DFT results

PtAl in P213, free-standing 0.48 nm diameter [100] nanowire, 6 atoms per repeat, as Al3Pt3, 300 K, current along the wire | PBEsol + non-self-consistent spin-orbit coupling on rescaled r²SCAN geometries (remark: not checked against measurements; partly reconstructed from the ideal cut) | ballistic conductance (Fermi level shifted by -0.2 eV): 2.66 G₀ | ballistic conductance (Fermi level shifted by -0.1 eV): 2.99 G₀ | ballistic conductance (Fermi level shifted by +0.1 eV): 3.01 G₀ | ballistic conductance (Fermi level shifted by +0.2 eV): 3.21 G₀
cubic iridium in Fm3̄m, no. 225, freestanding [110]-oriented nanowire, 0.63 nm in diameter,, 6 atoms per repeat, 300 K, current along the wire | DFT (r2SCAN) (remark: not checked against measurements; the relaxation wasn't fully converged; magnetic here, unlike the bulk, perhaps spuriously; functionals differ widely on its moments) | ballistic conductance (Fermi level shifted by -0.2 eV): 6.36 G₀ | ballistic conductance (Fermi level shifted by -0.1 eV): 6.93 G₀ | ballistic conductance (Fermi level shifted by +0.1 eV): 7.33 G₀ | ballistic conductance (Fermi level shifted by +0.2 eV): 6.96 G₀
cubic platinum in Fm3̄m, no. 225, freestanding [100]-oriented nanowire, 1.01 nm in diameter,, 21 atoms per repeat, 300 K, current along the wire | DFT-PBEsol (remark: not checked against measurements) | ballistic conductance: 12.6 G₀ | ballistic conductance per cross-sectional area: 1.21 ×10¹⁵ S/m² | ratio to the bulk's ballistic conductance per area: 0.555 | ratio to the bulk's conductivity (at the same constant relaxation time): 0.303
cubic molybdenum in Im3̄m, no. 229, freestanding [111]-oriented nanowire, 0.86 nm in diameter,, 10 atoms per repeat, 300 K, current along the wire | PBEsol + non-self-consistent spin-orbit coupling on rescaled r²SCAN geometries (remark: not checked against measurements; functionals differ widely on its moments; the k-mesh may miscount a channel) | ballistic conductance (Fermi level shifted by -0.2 eV): 9.00 G₀ | ballistic conductance (Fermi level shifted by -0.1 eV): 9.59 G₀ | ballistic conductance (Fermi level shifted by +0.1 eV): 11.7 G₀ | ballistic conductance (Fermi level shifted by +0.2 eV): 13.8 G₀
Al in Fm-3m, free-standing 1.51 nm diameter [100] nanowire, 45 atoms per repeat, 300 K, current along the wire | PBEsol on rescaled r²SCAN geometries (remark: not checked against measurements) | ballistic conductance: 25.9 G₀ | ballistic conductance per cross-sectional area: 1.11 ×10¹⁵ S/m² | ratio to the bulk's ballistic conductance per area: 0.715 | ratio to the bulk's conductivity (at the same constant relaxation time): 0.613
cubic gold in Fm3̄m, no. 225, freestanding [111]-oriented nanowire, 0.99 nm in diameter,, 31 atoms per repeat, 300 K, current along the wire | RPBE on rescaled r²SCAN geometries (remark: not checked against measurements) | ballistic conductance: 7.56 G₀ | ballistic conductance per cross-sectional area: 0.742 ×10¹⁵ S/m² | ratio to the bulk's ballistic conductance per area: 0.908 | ratio to the bulk's conductivity (at the same constant relaxation time): 0.536
cubic wolfram in Im3̄m, no. 229, freestanding [111]-oriented nanowire, 1.19 nm in diameter,, 19 atoms per repeat, 300 K, current along the wire | RPBE on rescaled r²SCAN geometries (remark: not checked against measurements) | ballistic conductance: 17.1 G₀ | ballistic conductance per cross-sectional area: 1.18 ×10¹⁵ S/m² | ratio to the bulk's ballistic conductance per area: 1.37 | ratio to the bulk's conductivity (at the same constant relaxation time): 0.864
hexagonal osmium in P6₃/mmc, no. 194, freestanding [0001]-oriented nanowire, 1 nm in diameter,, 24 atoms per repeat, 300 K, current along the wire | PBEsol + non-self-consistent spin-orbit coupling on rescaled r²SCAN geometries (remark: not checked against measurements; functionals differ widely on its moments) | ballistic conductance (Fermi level shifted by -0.2 eV): 7.98 G₀ | ballistic conductance (Fermi level shifted by -0.1 eV): 7.54 G₀ | ballistic conductance (Fermi level shifted by +0.1 eV): 10.5 G₀ | ballistic conductance (Fermi level shifted by +0.2 eV): 8.97 G₀